formula & system & theory & average interatomic distance in the bonds that stretch [Å] & Cartesian IFC between the bonded atoms in the bond direction [eV/Å²] \\
\hline
(101)-oriented alpha-cristobalite SiO2 with 4.9 Q3 Si-OH surface sites per nm² & band of the O-H stretch of OH bonded to Hf (one mode per cell) at the reacting site before the step O-HfCl2(OH)* + H2O → O-HfCl(OH)2* + HCl (earlier: HfCl4 binds at O-H and loses Cl as HCl, then H2O replaces the grafted group's Cl with OH, releasing HCl), 1.6 nm² supercell & r²SCAN+rVV10 & 0.963 & 49.5 \\